{"compound": "C2/m Ti8Se3(20-1) on Fm-3m Au(110)", "method": "r2SCAN+rVV10", "W_sep [J/m^2]": 3.97, "minimum atom–atom distance between film and substrate [Å]": 2.61, "Φ(film) − Φ(substrate) [eV]": -1.53}
{"compound": "fcc Al(100) on a monoclinic TaAs2(20-1) substrate", "method": "r2SCAN+rVV10", "W_sep [J/m^2]": 1.92, "minimum atom–atom distance between film and substrate [Å]": 2.42, "Φ(film) − Φ(substrate) [eV]": -0.886}
{"compound": "cubic VN(100) on a tetragonal Ba2CaWO6(001) substrate", "method": "r2SCAN+rVV10", "remark": "this method failed a lab check: work of separation", "W_sep [J/m^2]": 2.09}
{"compound": "orthorhombic Ti3B4(001) on a fcc Cu(100) substrate, coincidence cell 4", "method": "r2SCAN+rVV10", "W_sep [J/m^2]": 3.20, "minimum atom–atom distance between film and substrate [Å]": 2.25, "Φ(film) − Φ(substrate) [eV]": -0.887}
{"compound": "orthorhombic Y4C5(100) on an orthorhombic MoO3(100) substrate", "method": "r2SCAN+rVV10", "remark": "this method failed a lab check: work of separation", "W_sep [J/m^2]": 2.51}
{"compound": "bcc Mo(110) on a hexagonal CdS(10-10) substrate", "method": "r2SCAN+rVV10", "remark": "this method failed a lab check: work of separation", "W_sep [J/m^2]": 1.95}
{"compound": "hexagonal Ti2AlC(0001) on a cubic SrZrO3(110) substrate", "method": "r2SCAN+rVV10", "remark": "this method failed a lab check: work of separation", "W_sep [J/m^2]": 2.60}
{"compound": "P4/nmm LaOBr(001) on R-3m KYS2(10-14)", "method": "r2SCAN+rVV10", "W_sep [J/m^2]": 0.444, "minimum atom–atom distance between film and substrate [Å]": 3.00, "interface dipole potential [eV]": 0.317}
{"compound": "cubic Mg2Ge(111) on a tetragonal PdSe(100) substrate", "method": "r2SCAN+rVV10", "W_sep [J/m^2]": 1.40, "minimum atom–atom distance between film and substrate [Å]": 2.46, "interface dipole potential [eV]": -2.17}
{"compound": "hexagonal MoC(10-10) on a tetragonal Co2B(101) substrate", "method": "r2SCAN+rVV10", "W_sep [J/m^2]": 4.77, "minimum atom–atom distance between film and substrate [Å]": 1.63, "Φ(film) − Φ(substrate) [eV]": 0.980}
{"compound": "I4/mcm Ir3Si(110) on F-43m AlAs(110)", "method": "r2SCAN+rVV10", "remark": "this method failed a lab check: work of separation", "W_sep [J/m^2]": 3.68}
{"compound": "trigonal SrMg2Sb2(0001) on a half-Heusler LiZnP(110) substrate", "method": "r2SCAN+rVV10", "W_sep [J/m^2]": 0.846, "minimum atom–atom distance between film and substrate [Å]": 2.52, "interface dipole potential [eV]": -0.250}
{"compound": "fcc Pt(111) on a hexagonal Nb2GaC(0001) substrate, coincidence cell 2", "method": "r2SCAN+rVV10", "W_sep [J/m^2]": 5.87, "minimum atom–atom distance between film and substrate [Å]": 2.54, "Φ(film) − Φ(substrate) [eV]": 0.939}
{"compound": "orthorhombic Sr3P4(010) on a tetragonal Sr4P2O(101) substrate", "method": "r2SCAN+rVV10", "W_sep [J/m^2]": 0.792, "minimum atom–atom distance between film and substrate [Å]": 2.31, "interface dipole potential [eV]": 0.711}
{"compound": "Fm-3m Xe(110) on P212121 BeO2H2(001), fit 2", "method": "r2SCAN+rVV10", "W_sep [J/m^2]": 0.126, "minimum atom–atom distance between film and substrate [Å]": 3.23, "interface dipole potential [eV]": -0.150}
{"compound": "hexagonal Ru(10-10) on a tetragonal ZnCN2(110) substrate, coincidence cell 2", "method": "r2SCAN+rVV10", "remark": "this method failed a lab check: work of separation", "W_sep [J/m^2]": 1.40}